We ran r2SCAN with HSE06 band edges on substitutional K on the Ba site in trigonal BaSb2O6 (barium antimonate) [P-31m] (Δμ at the growth limit of lowest defect ΔH_f) and found that its energy of formation for net charge 0 with the electron chemical potential at the VBM is 1.76 eV and its energy of formation for net charge -1 with the electron chemical potential at the VBM is 3.03 eV.